compound & system & theory & remark & initial-state ΔBE(Zn 1s) vs. the Zn mean in the defect-free film [eV] & change in the atom's initial-state Zn 1s binding energy on introducing the defect [eV] \\
\hline
amorphous InGaZnO4 of low density (5.53 g/cm³) & Zn atom (bonded to 4 O; to 5 O without the defect; 2.38 Å from the defect) at an O vacancy holding one H (charge -1; as H on metal; the missing O was bonded to 1 In, 1 Ga and 2 Zn; nearest metals Zn at 1.9 Å, Ga at 1.9 Å, In at 2.3 Å, Zn at 2.4 Å and Ga at 3.5 Å) & r2SCAN & not checked against measurements; a learned potential made the glass; it may ionize in a larger cell; metals trap two of the electrons, and in HSE06 such forms are almost never as stable as charge +1; without the cell's charged background, about 0.2 eV higher per unit of positive charge; with the core hole its sign may differ & -0.01 & 0.23 \\
a-InGaZnO (In:Ga:Zn = 1:2:1) & Zn atom (bonded to 4 O; 3.60 Å from the defect) at interstitial H (charge -1; as a hydroxyl; nearest metals Zn at 2.3 Å, Zn at 2.4 Å, Ga at 2.5 Å, In at 2.7 Å and In at 3.0 Å) & r2SCAN & not checked against measurements; a learned potential made the glass; metals trap two of the electrons, and in HSE06 such forms are almost never as stable as charge +1; without the cell's charged background, about 0.2 eV higher per unit of positive charge; with the core hole its sign may differ & 0.35 & -0.01 \\
amorphous indium zinc oxide with an atomic In:Zn ratio of 1:3 & Zn atom (bonded to 4 O; to 3 O without the defect; 3.89 Å from the defect) at an O vacancy holding two H (charge +2; as one H on metal and a hydroxyl; the missing O was bonded to 2 In and 2 Zn; nearest metals Zn at 1.8 Å, Zn at 2.3 Å, In at 2.5 Å, In at 2.6 Å and Zn at 2.8 Å) & r2SCAN & not checked against measurements; a learned potential made the glass; without the cell's charged background, about 0.2 eV higher per unit of positive charge; with the core hole its sign may differ & 0.60 & -0.04 \\
amorphous indium zinc oxide with an atomic In:Zn ratio of 1:5 & Zn atom (bonded to 4 O; 2.41 Å from the defect) at an O vacancy holding two H (charge +2; as one H on metal and a hydroxyl; the missing O was bonded to 3 In; nearest metals In at 2.1 Å, In at 2.2 Å, In at 2.9 Å, Zn at 3.5 Å and In at 3.6 Å) & r2SCAN & not checked against measurements; a learned potential made the glass; without the cell's charged background, about 0.2 eV higher per unit of positive charge; with the core hole its sign may differ & 0.09 & 0.42 \\
amorphous gallium zinc oxide with an atomic Ga:Zn ratio of 1:5 & Zn atom (bonded to 3 O and 1 H; to 3 O without the defect; 1.73 Å from the defect) at interstitial H (charge -1; as H on metal; nearest metals Zn at 1.6 Å, Zn at 1.7 Å, Zn at 3.2 Å, Zn at 3.2 Å and Zn at 3.2 Å) & r2SCAN & not checked against measurements; a learned potential made the glass; usually not the lowest form at this charge; without the cell's charged background, about 0.2 eV higher per unit of positive charge; with the core hole its sign may differ & -0.09 & -0.49 \\
amorphous In-Ga-Zn oxide (In:Ga:Zn = 5:1:3) & Zn atom (neighbours O at 1.90, 1.94, 1.99 and 2.02 Å; nearest metal Zn at 2.95 Å; 2.53 Å from the defect) at interstitial H (charge +1; as a hydroxyl; nearest metals Ga at 2.4 Å, Zn at 2.5 Å, Zn at 2.6 Å, Zn at 3.1 Å and Ga at 3.2 Å) & r2SCAN & not checked against measurements; a learned potential made the glass; includes a lasting rearrangement of the glass; without the cell's charged background, about 0.2 eV higher per unit of positive charge; with the core hole its sign may differ & 0.05 & 0.18 \\
a-InGaZnO (In:Ga:Zn = 5:1:6) & Zn atom (bonded to 4 O; to 5 O without the defect; 3.46 Å from the defect) at interstitial H (charge -1; as a hydroxyl; nearest metals In at 2.6 Å, In at 2.7 Å, In at 2.7 Å, Zn at 2.8 Å and Ga at 2.9 Å) & r2SCAN & not checked against measurements; a learned potential made the glass; metals trap two of the electrons, and in HSE06 such forms are almost never as stable as charge +1; includes a lasting rearrangement of the glass; without the cell's charged background, about 0.2 eV higher per unit of positive charge; with the core hole its sign may differ & 0.01 & -0.07 \\
amorphous In-Ga-Zn oxide (In:Ga:Zn = 1:3:2) & Zn atom (bonded to 4 O; 3.52 Å from the defect) at an O vacancy holding two H (charge 0; as two H on metals; the missing O was bonded to 2 In and 1 Ga; nearest metals In at 1.8 Å, Ga at 1.8 Å, In at 2.3 Å, Ga at 3.1 Å and Ga at 3.2 Å) & r2SCAN & not checked against measurements; a learned potential made the glass; with the core hole its sign may differ & 0.30 & -0.12 \\
a-InGaZnO (In:Ga:Zn = 3:1:2) & Zn atom (bonded to 4 O; 2.45 Å from the defect) at interstitial H (charge -1; as a hydroxyl; nearest metals Zn at 2.4 Å, Zn at 2.4 Å, Zn at 2.6 Å, In at 2.6 Å and In at 2.7 Å) & r2SCAN & not checked against measurements; a learned potential made the glass; it may ionize in a larger cell; metals trap two of the electrons, and in HSE06 such forms are almost never as stable as charge +1; without the cell's charged background, about 0.2 eV higher per unit of positive charge; with the core hole its sign may differ & 0.11 & -0.12 \\
amorphous gallium zinc oxide with an atomic Ga:Zn ratio of 1:2 & Zn atom (bonded to 4 O; 3.97 Å from the defect) at interstitial H (charge -1; as a hydroxyl; nearest metals Ga at 2.3 Å, Zn at 2.3 Å, Zn at 2.4 Å, Zn at 2.6 Å and Zn at 2.7 Å) & r2SCAN & not checked against measurements; a learned potential made the glass; metals trap two of the electrons, and in HSE06 such forms are almost never as stable as charge +1; includes a lasting rearrangement of the glass; without the cell's charged background, about 0.2 eV higher per unit of positive charge; with the core hole its sign may differ & -0.08 & -0.42 \\
a-InGaZnO (In:Ga:Zn = 1:1:4) & Zn atom (bonded to 4 O; 3.92 Å from the defect) at interstitial H (charge -1; as H on metal; nearest metals In at 1.8 Å, In at 2.0 Å, Zn at 3.0 Å, Zn at 3.0 Å and Zn at 3.2 Å) & r2SCAN & not checked against measurements; a learned potential made the glass; usually not the lowest form at this charge; includes a lasting rearrangement of the glass; without the cell's charged background, about 0.2 eV higher per unit of positive charge; with the core hole its sign may differ & 0.03 & -0.33 \\
a-InGaZnO (In:Ga:Zn = 2:1:2) & Zn atom (bonded to 4 O; 3.49 Å from the defect) at an O vacancy (charge +2; the missing O was bonded to 1 Ga and 3 Zn; nearest metals Ga at 2.1 Å, Zn at 2.2 Å, Zn at 2.3 Å, Zn at 2.7 Å and Zn at 3.2 Å) & r2SCAN & not checked against measurements; a learned potential made the glass; includes a lasting rearrangement of the glass; without the cell's charged background, about 0.2 eV higher per unit of positive charge; with the core hole its sign may differ & 0.06 & 0.19 \\